{"formula": "Sn2KSe4", "sg": "#8", "xc": "HSE06", "theoretical min. direct gap [eV]": 2.25}
{"formula": "CsBr2F", "sg": "#129", "xc": "HSE06", "theoretical min. direct gap [eV]": 3.17}
{"formula": "ThNBr", "sg": "P4/nmm", "xc": "HSE06", "theoretical min. direct gap [eV]": 3.86}
{"formula": "ZnAgKS2", "sg": "#156", "xc": "r²SCAN", "theoretical min. direct gap [eV]": 0.25}
{"formula": "antimony telluride", "sg": "#164", "xc": "HSE06", "theoretical min. direct gap [eV]": 0.60}
{"formula": "lithium antimonate", "sg": "#52", "xc": "r²SCAN", "theoretical min. direct gap [eV]": 3.18}
{"formula": "HfBa2CsS4Cl", "sg": "#140", "xc": "HSE06", "theoretical min. direct gap [eV]": 3.37}
{"formula": "thallium tetrachloroaurate", "sg": "#15", "xc": "HSE06", "theoretical min. direct gap [eV]": 2.33}